Simulation summary

According to vdW-DF-cx, CsK₂RhO₂ (I4/mmm) (+3% biaxial strain in the (001) plane) has a net magnetic moment of 0.33 μB/atom.
According to HISS, MnCo₂Al₄ (R3̄m) has a net magnetic moment of 0.51 μB/atom.
According to DFT-PBEsol, MnFe₈Pt₃Pd₄ (P4mm) (on the lattice of MnFe8Co3Pd4) has a net magnetic moment of 1.51 μB/atom.
At the DFT-r2SCAN level, Mn₄FeRu₃Ni₄Ga₄ (P4̄3m) (+0.75% uniaxial strain along [111]) shows a net magnetic moment of 1.03 μB/atom.
At the DFT (LDA) level, Ni7Co (R-3m) (on the lattice of Mn7Co) (remark: doubtful: a control may not isolate what it is meant to, or may not be quite as described) shows a net magnetic moment of 0.73 μB/atom.
According to DFT-PBEsol, TaNi₇ (Fm3̄m) has a net magnetic moment of 0.11 μB/atom.
At the DFT (LDA) level, U₂Cu₂In (P4/mbm) (remark: not the ground state) shows a net magnetic moment of 1.07 μB/atom.
At the DFT-r2SCAN level, Cr₃Fe (Cmcm) (-0.8% biaxial strain in the (001) plane) shows a net magnetic moment of 0.56 μB/atom.
According to DFT-r2SCAN, MgMnCoPt (P4₂/mmc) has a net magnetic moment of 1.33 μB/atom.
At the DFT-PBEsol level, Re₃FePdNi₃ (P4mm) (on the lattice of Co3FePdNi3) shows a net magnetic moment of 0.34 μB/atom.
At the HISS level, Rh₄NiCu₅ (P3m1) (+1% biaxial strain in the (0001) plane) shows a net magnetic moment of 0.49 μB/atom.
At the DFT-HSE06 level, LaMnGe (P4/nmm) (+2% uniaxial strain along [001], other dimensions held) shows a net magnetic moment of 1.27 μB/atom.
At the DFT (LDA) level, VNbO₄ (Cmm2) (spins 120° spiral) shows a net magnetic moment of 0.00 μB/atom.
At the DFT-r2SCAN level, Fe₅Ga (P3̄m1) shows a net magnetic moment of 2.15 μB/atom.
At the DFT-r2SCAN level, TaCo8 (I4/mmm) shows a net magnetic moment of 1.28 μB/atom.
At the MS2 level, NiAg₃ (P4/nmm) shows a net magnetic moment of 0.14 μB/atom.
At the MVS level, ZrMnIr (Imma) shows a net magnetic moment of 0.00 μB/atom.
According to optB88-vdW, ordered Hf₀.₅Ti₀.₅Fe₂ (P3̄m1) (remark: doubtful) has a net magnetic moment of 0.98 μB/atom.
At the DFT-r2SCAN level, Ni4Te3SO4 (I4mm) (spins alternating (110) planes) shows a net magnetic moment of 0.08 μB/atom.
At the DFT-r2SCAN level, MnCo₃Ga₄ (P4/mmm) shows a net magnetic moment of 0.33 μB/atom.
According to DFT-r2SCAN, CrOF₂ (P4/mmm) (remark: not the ground state) has a net magnetic moment of 0.50 μB/atom.
According to HISS, MnFeZn₄ (Immm) (+2.25% shear strain between [100] and [001]) has a net magnetic moment of 1.08 μB/atom.
According to DFT-HSE06, LaMnAl₆ (P4/mmm) (spins alternating (001) planes) has a net magnetic moment of 0.00 μB/atom.
According to DFT-HSE06, Ba2MnB2O6 (C2/m) (spins alternating (001) planes) has a net magnetic moment of 0.00 μB/atom.